Calculated properties

1. Hf1 N6 Nb1 Ti4 in P3m1, neutral antisite Hf on the Ti sublattice (Hf_Ti) (site 1 of 4), 48-atom host supercell: vdW-DF3-opt2 D(E) averaged from about 0.4 eV below to about 0.4 eV above E_F 0.416 states/eV per atom
2. Co4 Cu1 Ru2 in P3m1: PET-OMat-S (machine-learned potential) c44 79.49 GPa, ν_VRH 0.288
3. Ag1 Al2 Mn1 in P4/mmm, (110) face, 3.9-Å-thick slab: GGA-PBEsol specific surface energy 1.6 J/m²
4. K3 Na3 Nb8 O35 P5 in R32, substitutional Cl impurity at the O site (Cl_O) (site 6 of 7), substitution level 1/35: GGA-PBEsol D(E) averaged from about 0.4 eV below to about 0.4 eV above E_F 0.169 states/eV per atom